[Ag(C₃H₄N₂)(OH)](aq) + C₃H₃N₂⁻(aq) ⇌ [Ag(C₃H₃N₂)₂]⁻(aq) + H₂O, ligand, in any protonation state: pyrazole by r2SCAN-D4/SMD//B3LYP-D4 with no outer waters (remark: the same calculation in ωB97M-V/SMD missed its lab check; the method's mean absolute error on like measurements is 10.1 log units) → decadic logarithm of the complexation constant at 25 °C 10.3
OH-terminated α-cristobalite SiO₂(101) with 4.9 single Si-OH groups per nm², band of the O-H stretch of weakly hydrogen-bonded OH bonded to Si (the lower in wavenumber of 2 such; 3 modes per cell) at the reacting site before the step O-SiMe3* + BCl3 → O-BCl2* + SiMe3Cl (earlier: SiMe3(NMe2) binds at O-H and loses NMe2 as HNMe2), computational cell 1.6 nm² in area by r2SCAN+rVV10 (remark: not checked against measurements) → per-cell infrared absorption intensity for light polarized normal to the surface 48 km/mol
tetragonal germanium(IV) oxide, Au-on-Ge substitution (Au_Ge), spin state with total moment 1 μB for defect charge 0 and 2 μB for defect charge -1 by DFT-r2SCAN (remark: from an extrapolated curve; such barriers missed their lab check, and real ones can be far lower) → E_b,p (classical, CC diagram, q = -1 before capture) 0.29 eV
anatase (titanium(IV) oxide), Sc-on-Ti substitution (Sc_Ti), spin state with total moment 1 μB for defect charge 0 and 0 μB for defect charge -1 by HISS + one-dimensional multiphonon theory with HSE06 coupling (remark: the same atoms are lower as another defect; the carrier changes its orbital on the way; the host also self-traps holes; from an extrapolated curve; near or past the s-wave limit, so it only shows fast capture; such values missed their lab check badly, and real capture can be far faster) → direct multiphonon hole capture cross-section at room temperature, charge state -1 4.4e-14 cm²
Pd2Si (space group P-62m), C migration by the interstitial mechanism, at the highest saddle for diffusion in three dimensions, C next to 2 Si and 3 Pd by DFT-r2SCAN → C LVM energy (lowest of 3 modes, fixed host) 61 meV, second-lowest of the three local vibrational mode energies of C (host atoms fixed) 62 meV, highest of the three localised-mode energies of carbon (frozen host) 75 meV
bixbyite scandium sesquioxide, Zr–vacancy defect pair (Zr_Sc–v_Sc), most stable configuration on the diffusion path by DFT-HSE06 (remark: a rival form or path lies close; not checked against measurements) → V_rel (q = -2, E_F = VBM) 9.3 Å3, relaxation volume in charge state -2 with the Fermi level at the conduction band minimum 6.7 Å3
outward migration of atomic fluorine at the aluminum-terminated (100) surface of NiAl, 3 F adatoms per cell (4.5 per nm²), the least tightly bound one going from its lowest-energy absorbed state 2.15–4.3 Å deep to the lowest-energy one up to 2.15 Å deep, the rest staying on the surface by rev-vdW-DF2 + harmonic transition-state theory (remark: not checked against measurements) → log₁₀(k/s⁻¹) at 200 °C 11.5, log₁₀(k/s⁻¹) at 300 °C 11.7, log₁₀(k/s⁻¹) at 400 °C 11.8
magnesium monoxide (MgO), Pd-on-Mg substitution (Pd_Mg), charge -1, spin 1/2, about D4h symmetry by r2SCAN on HSE06 geometries → net unpaired spin on all magnesium atoms combined 0.00 electrons, net unpaired spin on all oxygen atoms combined 0.25 electrons, net unpaired spin on all palladium atoms combined 0.75 electrons